DFT results

[HSE12s] In2Te (Cmcm), (100) facet, d_slab = 4.3 Å (remark: doubtful: it includes the strain energy of another functional's geometry): surface energy γ = 0.28 J m⁻²